Q: What does RPBE//r²SCAN+rVV10 give for the etch step (*Ge)2GeCl2 → the surface without it + GeCl2(g) (GeCl2 leaving; once the site has reacted with 1 HCl) on Ge(100)-(2×1), with one H on each dimer atom (1.28 nm² cell) (remark: not checked against measurements)?
A: The reaction energy to the adsorbed products, before desorption is 1.11 eV.

Q: What does RPBE//rev-vdW-DF2 give for the reaction AlF* → Al* + F* on Al-terminated NiAl(100) (remark: this method puts whole depositions too far uphill)?
A: The ΔEr (each adsorbed species calculated separately) is -0.13 eV.

Q: What does optB88-vdW//rev-vdW-DF2 give for the reaction HCOOH* → HCO* + OH* on Ir(111) precovered with 7.8 Cl per nm² (1.03 nm² cell) (remark: not checked against measurements; the layer rearranges into a higher form than its reference, and a lower one may exist; the search may have missed a lower arrangement of the layer)?
A: The ΔEr (each adsorbed species calculated separately) is 0.63 eV.

Task: estimate the RPBE//rev-vdW-DF2 result for the surface reaction Mo(CH3)Cl4(ads) + H(ads) → MoCl4(ads) + CH4(ads) on Mo(111) (remark: this method puts whole depositions too far uphill).
Answer: ΔEr (each adsorbed species calculated separately) 0.09 eV

Q: What does rev-vdW-DF2//r²SCAN+rVV10 give for the reaction O-H* + O-Fe(C5H5)* → (O)2Fe* + CpH (later ligand exchange; following O-H* + FeCp2 → O-Fe(C5H5)* + CpH; the grafted Fe is bonded to one O and one OH of the surface) on a-SiO2 surface, OH coverage 4.1 nm⁻² (periodic surface cell, 1.45 nm²) (remark: not checked against measurements; one patch of a glass that a learned potential made)?
A: The reaction energy to the separated products at the best site found is 1.61 eV.

Q: What does HSE06-D3(BJ)//r²SCAN+rVV10 with a ωB97M-V cluster correction give for the etch step (*Si)2SiCl2 + HCl(g) → (*Si)SiCl3 + *SiH (HCl breaking the Si-Si back bond; once the site has reacted with 1 HCl) on (2×1) Si0.5Ge0.5(100) with one chlorine atom chemisorbed on each atom of the surface dimers (attack on the 2.38 Å bond of Si, initial distances to Cl, Cl, Si and Si of 2.06, 2.07, 2.36 and 2.38 Å respectively, 1.22 nm² slab cell) (remark: not checked against measurements; includes the strain of a crowded layer; one random arrangement of the alloy; other bonds change too)?
A: The reaction energy ΔEr (product relative to isolated reactants) is 0.84 eV.

Q: What does optB88-vdW//rev-vdW-DF2 give for the reaction Al(N(CH3)2)(dmap)* → Al(N(CH3)2)* + dmap* on Al/Cu-terminated η2-CuAl(001) (axes b < c < a) (dmap: 1-dimethylamino-2-propoxide) (remark: this method puts whole depositions too far uphill)?
A: The ΔEr (each adsorbed species calculated separately) is 0.39 eV.

Task: estimate the r²SCAN+rVV10//rev-vdW-DF2 result for the reaction AlH(CH3)2* → Al(CH3)2* + H* on Al-terminated RuAl(100) precovered with 1.9 chd per nm² (1.61 nm² cell, chd: 1,3-cyclohexadiene) (remark: this method puts whole depositions too far uphill; the program warned about an electronic state).
Answer: ΔEr (each adsorbed species calculated separately) 0.49 eV

Task: estimate the RPBE//r²SCAN+rVV10 result for the etch step (*AsH)(*Cl)InCl2 → the surface without it + InCl3(g) (InCl3 leaving; once the site has reacted with 3 HCl) on bare InAs(110) (1.57 nm² cell) (remark: not checked against measurements).
Answer: energy of reaction with the products at infinite separation 0.65 eV and energy change on desorption of the gaseous product 0.65 eV

Task: estimate the rev-vdW-DF2 on r²SCAN+rVV10 geometries result for the reaction Si-O + HBr → Si-Br + H-O of one molecule with one Si-O bond in a-SiOₓ (x = 1.75, Si40O70 model) (single typical bond, r = 1.63 Å, nearest neighbors 3 O + 1 Si for the attacked Si and 2 Si for the leaving O, θ(Si–O–Si) = 147°) (remark: the same calculation in r2SCAN+rVV10 missed its lab check on reaction energies; the glass is a bond-switching model; the attacked bond doesn't fully break).
Answer: net reaction energy E_rxn (reference: molecule in vacuum and empty glass matrix, negative values favorable) 1.14 eV

Q: What does r²SCAN+rVV10//rev-vdW-DF2 give for the reaction Rh(chd)* + O* → Rh* + cyclo[CH(O)CHCH2CH2CHCH]* on Rh(100) (chd: 1,3-cyclohexadiene) (remark: this method puts whole depositions too far uphill)?
A: The ΔEr (each adsorbed species calculated separately) is 0.59 eV.

Task: estimate the RPBE//r²SCAN+rVV10 result for the reaction Zn(CH3)2(g) + H* → ZnCH3* + CH4(g) (exchange with a surface group; the molecule's C atom bonds to the surface group's H atom, and the rest of the molecule stays on the surface) at a surface P atom on InP(001) 2×2 surface under H coverage (1 H/dimer, cell area 1.39 nm²) (remark: not checked against measurements).
Answer: reaction energy excluding product desorption (separated reactants to adsorbed products) -0.88 eV and ΔE_des of the gaseous product -0.07 eV

Task: estimate the r²SCAN+rVV10 result for the reaction Ge-S + NH3 → Ge-NH2 + H-S of one molecule with one Ge-S bond in glassy GeS2 (one typical bond, r = 2.23 Å, θ(Ge–S–Ge) = 109°, nearest neighbors of attacked Ge: 4 S, of leaving S: 2 Ge) (remark: this method missed its lab check on reaction energies; a learned potential made the glass; other bonds change too).
Answer: net reaction energy E_rxn (reference: molecule in vacuum and empty glass matrix, negative values favorable) 0.48 eV

Q: What does rev-vdW-DF2 give for SiH2Cl2(a) → SiH2Cl(a) + Cl(a) on Si-terminated Mo3Si(110) predosed to a coverage of 5.9 I atoms/nm² (cell cross-section 1.35 nm^2) (remark: not checked against measurements; an adsorbed state may be short-lived)?
A: The ΔEr (each adsorbed species calculated separately) is 1.27 eV.

Q: What does rev-vdW-DF2 give for the surface reaction NiCl2(ads) → NiCl(ads) + Cl(ads) on Ni/Si-terminated NiSi(111) initially covered with CH3 at 5.2 per nm² (cell cross-section 1.16 nm^2) (remark: this method puts whole depositions too far uphill; the layer rearranges into a higher form than its reference, and a lower one may exist; it may split as it lands)?
A: The ΔEr (each adsorbed species calculated separately) is -0.16 eV.

Q: What does r²SCAN+rVV10//rev-vdW-DF2 give for Co(CO)2* dissociation to Co(CO)* and CO* on Al–Co-terminated CoAl(110) with an adlayer of 13.2 Al atoms nm⁻² (cell cross-section 0.91 nm^2) (remark: this method puts whole depositions too far uphill; the slab's lower magnetic state isn't used)?
A: The ΔEr (each adsorbed species calculated separately) is -0.62 eV.

Task: estimate the optB88-vdW//rev-vdW-DF2 result for the reaction HCHO* → CH2* + O* on Ru(0001) precovered with 0.6 cymene per nm² (1.59 nm² cell, cymene: p-cymene) (remark: not checked against measurements).
Answer: ΔEr (each adsorbed species calculated separately) -1.02 eV

Q: What does rev-vdW-DF2 give for the reaction Mo(Cp)* → Mo* + (Cp)* on Mo/Si-terminated tetragonal MoSi2(110) (remark: this method puts whole depositions too far uphill)?
A: The ΔEr (each adsorbed species calculated separately) is 1.72 eV.

Task: estimate the RPBE//rev-vdW-DF2 result for the reaction SiH3Cl* → SiH3* + Cl* on Si-terminated TaSi2(10-12) precovered with 3.9 N(CH3)2 per nm² (1.53 nm² cell) (remark: not checked against measurements; a pose with a barely broken bond is lower; an adsorbed state may be short-lived; the surface itself rearranges; the layer rearranges into a higher form than its reference, and a lower one may exist).
Answer: ΔEr (each adsorbed species calculated separately) 0.27 eV

Task: estimate the optB88-vdW//rev-vdW-DF2 result for the bond scission of adsorbed SiClCH3 that gives CH3* and SiCl* on the Si-terminated (110) surface of Mo5Si3 (remark: not checked against measurements).
Answer: ΔEr (each adsorbed species calculated separately) 0.37 eV

Task: estimate the rev-vdW-DF2//r²SCAN+rVV10 result for the etch step (*Si)2(*SiH)SiH + H2O2(g) → (*Si)(*SiH)SiH(OH) + *Si(OH) (H2O2 breaking the Si-Si back bond; biaxially strained by -2%) on H-Si(100) surface (2×1, 1 H on each dimer atom) (supercell cross-section 1.14 nm²) (remark: not checked against measurements).
Answer: reaction energy ΔEr (product relative to isolated reactants) -3.72 eV

Task: estimate the HSE06-D3(BJ)//r²SCAN+rVV10 with a ωB97M-V cluster correction result for the etch step (*C)2(*CH)CH + Br(g) → (*C)2(*CH)C• + HBr(g) (Br• taking H) on diamond(100)-(2×1) with H on both atoms of every dimer, one each (1.01 nm^2 surface supercell) (remark: not checked against measurements; without the halogen atom's spin-orbit coupling).
Answer: reaction energy from the separated reactants to the separated products 0.88 eV

Q: What does rev-vdW-DF2 give for the reaction HfH(NH)* → HfH* + NH* on Hf/N-terminated HfN(100) (remark: this method puts whole depositions too far uphill)?
A: The ΔEr (each adsorbed species calculated separately) is 2.25 eV.

Q: What does r²SCAN+rVV10 give for the etch step (*N)2SiF2 + ClF3(g) → (*N)SiF3 + *N(ClF2) (ClF3 breaking the Si-N back bond; once the site has reacted with 1 HF) on amorphous Si3N4 with F and NH surface densities of 4.3 and 4.3 nm⁻², respectively (at the silicon atom that originally has 1.58 and 1.58 Å Si-F bonds and 1.72 and 1.74 Å Si-N bonds, losing the 1.72 Å bond, 1.16 nm² per cell) (remark: not checked against measurements; its edge-sharing tetrahedra may be unusually reactive; one patch of a glass that a learned potential made; one site of one small amorphous model; the surface is metastable, as it has a lower form)?
A: The reaction energy ΔEr (product relative to isolated reactants) is -2.22 eV.

Q: What does r²SCAN+rVV10//rev-vdW-DF2 give for NH3* → NH2* + H* on the Al-terminated Ni2Al3(10-11) surface (remark: not checked against measurements)?
A: The ΔEr (each adsorbed species calculated separately) is -0.99 eV.

Task: estimate the r²SCAN+rVV10 result for the reaction GaCl2* + H* → GaCl* + HCl(g) (elimination from an adsorbed fragment; the group's Cl leaves with the other site's H) at two bonded surface atoms (Ga-H and N-GaCl2) on otherwise clean GaN(10-10) surface (periodic surface cell, 1.32 nm²) (remark: not checked against measurements; the surface rearranged as it relaxed).
Answer: E_rxn to fully separated products 1.68 eV

Task: estimate the RPBE//rev-vdW-DF2 result for the reaction NH* + O* → OH* + N* on Sc/Si-terminated ScSi(010) (axes c < a < b) (remark: not checked against measurements).
Answer: ΔEr (each adsorbed species calculated separately) 0.14 eV

Task: estimate the RPBE//rev-vdW-DF2 result for the reaction CH3CH(CH2)CH3* → CH3C(CH2)CH3* + H* on Al-terminated D023-ZrAl3(110) (remark: not checked against measurements).
Answer: ΔEr (each adsorbed species calculated separately) 0.35 eV

Q: What does PBE0-D3(BJ) on r²SCAN+rVV10 geometries give for the reaction Si-O + NH3 → Si-NH2 + H-O of one molecule with one Si-O bond in glassy La2Si2O7 (one reaction site chosen for a low transition state: 1.62 Å bond, attacked Si 4-fold coordinated by O, leaving O linked to 1 Si and 2 La, making angles of 85° and 125° with the bond) (remark: the same calculation in r2SCAN+rVV10 missed its lab check on reaction energies; a learned potential made the glass; other bonds change too; the search is unsure in glasses with a metal)?
A: The net reaction energy E_rxn (reference: molecule in vacuum and empty glass matrix, negative values favorable) is -0.02 eV.

Task: estimate the ωB97M-V//r²SCAN+rVV10 result for the etch step *TiF2 + HF(g) → *TiF2-F + H (on 1 F) (HF splitting its H-F bond; once the site has reacted with 2 HF) on clean (001) surface of anatase TiO2 (1.28 nm^2 surface supercell) (remark: not checked against measurements; other bonds change too; the product isn't quite the equation's; the surface is metastable, as it has a lower form).
Answer: ΔE from the separated reactants to the product -0.75 eV

Task: estimate the rev-vdW-DF2 result for the conversion of adsorbed Si2H6 and adsorbed chlorine into adsorbed SiH3SiH2 and adsorbed HCl on Si/Ti-terminated Ti5Si3(0001) (remark: not checked against measurements; the program warned about an electronic state).
Answer: ΔEr (each adsorbed species calculated separately) 2.26 eV

Q: What does optB88-vdW//rev-vdW-DF2 give for AlI4* → AlI3* + I* on Al/Cu-terminated θ-CuAl2(101) (remark: this method puts whole depositions too far uphill)?
A: The ΔEr (each adsorbed species calculated separately) is -0.86 eV.